Calculated properties

| Formula | System | Method | Q_Bader(Sn), mean [e] | Q_Bader(Zr), mean [e] | Q_Bader(O), mean [e] |
|---|---|---|---|---|---|
| ZrO2 in the polar orthorhombic Pca2_1 structure doped with Sn at 6.25% of cation sites and containing uncompensated O vacancies at 3.12% of O sites | no applied stress, one SQS realization with cell contents Zr30Sn2O62 | r2SCAN+rVV10 | 1.45 | 2.68 | -1.34 |